{"compound": "Cu2O(100) with 5.6 bridging OH per nm² (a model of copper's native oxide) versus amorphous SiO2 with 4.1 OH per nm²", "system": "initial uptake of MoO2Br2 with no inhibitor, precursor at 10 Pa", "method": "transition-state theory on rev-vdW-DF2//r2SCAN+rVV10 (no better than guessing on published processes)", "remark": "this method missed its lab check on sticking probabilities; first steps on ideal surfaces, not a film's selectivity; one patch of a glass that a learned potential made; the limits are for a further step that takes 1 s or no time; the slab has a lower form; this approach missed its lab check on selectivity", "lower end of the estimated range of log10 of the oxidised Cu versus SiO2 uptake-rate ratio at 250 °C": 1.4, "lower end of the estimated range of log10 of the oxidised Cu versus SiO2 uptake-rate ratio at 400 °C": 1.2, "lower end of the estimated range of log10 of the oxidised Cu versus SiO2 uptake-rate ratio at 550 °C": 1.1, "upper limit of log10 of the uptake rate on oxidised Cu over that on SiO2 at 250 °C": 6.1, "upper limit of log10 of the uptake rate on oxidised Cu over that on SiO2 at 400 °C": 4.9, "upper limit of log10 of the uptake rate on oxidised Cu over that on SiO2 at 550 °C": 4.1}